{"compound": "GaAl4As5", "space_group": "Cm", "method": "GFN1-xTB (tight binding)", "Debye temperature from elastic constants [K]": 309.8}
{"compound": "Ba2AgAs", "space_group": "R-3m", "method": "HSE", "Debye temperature from elastic constants [K]": 150.5}
{"compound": "ScInN2", "space_group": "P4/nmm", "method": "GGA-PBEsol", "Debye temperature from elastic constants [K]": 624.5}
{"compound": "In4NPAs2", "space_group": "Amm2", "method": "PET-MAD-S 1.6 (machine-learned potential)", "Debye temperature from elastic constants [K]": 261.1}
{"compound": "TlHfS2Cl", "space_group": "P2_1/m", "method": "GGA-PBEsol", "Debye temperature from elastic constants [K]": 157.9}
{"compound": "Mg2LaCdP3", "space_group": "P63/mmc", "method": "GGA-PBEsol", "Debye temperature from elastic constants [K]": 337.9}
{"compound": "In2Sc3P3N2", "space_group": "C2/m", "method": "PET-OMAD-S (machine-learned potential)", "Debye temperature from elastic constants [K]": 408.6}
{"compound": "NbTiWSi6", "space_group": "P2", "method": "GGA-PBEsol", "Debye temperature from elastic constants [K]": 657.0}
{"compound": "BeZn4STe4", "space_group": "I-4", "method": "GGA-PBEsol", "Debye temperature from elastic constants [K]": 262.0}
{"compound": "SrGeP2", "space_group": "I-42d", "method": "GGA-PBEsol", "Debye temperature from elastic constants [K]": 232.7}
{"compound": "ZrZnGa", "space_group": "F-43m", "method": "GGA-PBEsol", "Debye temperature from elastic constants [K]": 331.2}
{"compound": "WRuCo2", "space_group": "P4/mmm", "method": "r²SCAN", "Debye temperature from elastic constants [K]": 516.8}